Calculated properties

compound, symmetry, case, method, result, experiment
Al3Ru2, I4/mmm, "Ta substitutional on Ru (TaRu), 1 of 10 replaced", r²SCAN, lattice parameter a 3.091 Å; unit-cell parameter c 14.50 Å; average of the 14 shortest interatomic distances from the doping site 2.848 Å; volumetric strain based on volume per atom 2.497 %, -
Ag3NO3Se, R3c, "Ge substitutional on Se (GeSe), 1 of 4 replaced", r²SCAN, lattice parameter a 8.483 Å; unit-cell parameter c 11.16 Å; average of the 4 shortest interatomic distances from the doping site 1.784 Å; volumetric strain based on volume per atom -2.904 %, -
BaRhPtIn2, P4/nmm, -, r²SCAN, lattice parameter a 4.692 Å; unit-cell parameter c 10.89 Å; D_calc 9.206 g cm⁻³; average nearest-neighbor distance ⟨dNN⟩ 2.857 Å; shortest interatomic distance 2.668 Å, -
Zr3O, R-3c, "B substitutional on O (BO), 1 of 8 replaced", r²SCAN, lattice parameter a 5.668 Å; unit-cell parameter c 15.75 Å; average of the 6 shortest interatomic distances from the doping site 2.335 Å; volumetric strain based on volume per atom 1.444 %, -
rock-salt CdO, -, "Na substitutional on Cd (NaCd), dopant: Na, 6.25%", r²SCAN, lattice parameter a 4.695 Å; average of the 6 shortest interatomic distances from the doping site 2.405 Å; volumetric strain based on volume per atom -0.677 %, -
VNb5, C2/m, -, r²SCAN, lattice parameter a 10.29 Å; lattice parameter b 3.261 Å; unit-cell parameter c 6.505 Å; D_calc 8.261 g cm⁻³; average nearest-neighbor distance ⟨dNN⟩ 2.784 Å; angle β between the conventional lattice vectors a and c 108.3 degrees, -
C14 Laves phase ScTc2, P63/mmc, -, r²SCAN, lattice parameter a 5.217 Å; unit-cell parameter c 8.541 Å; D_calc 7.944 g cm⁻³; average nearest-neighbor distance ⟨dNN⟩ 2.714 Å; shortest interatomic distance 2.519 Å, "a = 5.223, c = 8.571 Å (MgZn2 type (C14))"
La8Ge3Se5, R-3m, -, r²SCAN, lattice parameter a 8.759 Å; unit-cell parameter c 21.45 Å, -
AgAlS2, P3m1, "Se substituting for S (4-fold site), 25% Se", HSE, lattice parameter a 3.571 Å; unit-cell parameter c 6.929 Å; average of the 4 shortest interatomic distances from the doping site 2.489 Å; volumetric strain based on volume per atom 4.044 %, -
Al3Ga2InAs6, R3, "Sn substitutional on As (SnAs) (site 3 of 4), 1 of 24 replaced", r²SCAN, lattice parameter a 7.043 Å; unit-cell parameter c 20.08 Å; average of the 4 shortest interatomic distances from the doping site 2.596 Å; volumetric strain based on volume per atom 1.216 %, -
InNa3Sb2, P2_1/c, "Ge substitutional on Sb (GeSb) (site 3 of 4), 1 of 16 replaced", r²SCAN, lattice parameter a 10.37 Å; lattice parameter b 7.933 Å; unit-cell parameter c 16.56 Å; average of the 9 shortest interatomic distances from the doping site 3.112 Å; volumetric strain based on volume per atom -0.962 %, -
AlGa6P2As5, Cm, "Sb substitutional on P (SbP) (next to 1 Al and 3 Ga), 1 of 6 replaced", r²SCAN, lattice parameter a 17.38 Å; lattice parameter b 3.988 Å; unit-cell parameter c 9.767 Å; average of the 4 shortest interatomic distances from the doping site 2.593 Å; volumetric strain based on volume per atom 1.751 %, -
NiLa2O4, Cmce, "Sc substitutional on La (ScLa), dopant: Sc, 12.5%", r²SCAN, lattice parameter a 5.451 Å; lattice parameter b 12.77 Å; unit-cell parameter c 5.431 Å; volumetric strain based on volume per atom -0.992 %, -
RhMg4Ca, Pmma, "Ag substitutional on Mg (AgMg) (6-fold site), 1 of 16 replaced", r²SCAN, lattice parameter a 8.676 Å; lattice parameter b 4.155 Å; unit-cell parameter c 7.551 Å; average of the 2 shortest interatomic distances from the doping site 2.764 Å; volumetric strain based on volume per atom -1.418 %, -
Zr2TaNb3N6, Pm, "C substituting for N (next to 3 Nb and 3 Zr), 1 in 12", r²SCAN, lattice parameter a 3.038 Å; lattice parameter b 5.553 Å; unit-cell parameter c 8.057 Å; average of the 6 shortest interatomic distances from the doping site 2.242 Å; volumetric strain based on volume per atom 0.493 %, -
Pt15MoN32, R-3, -, r²SCAN, lattice parameter a 13.68 Å; unit-cell parameter c 8.380 Å, -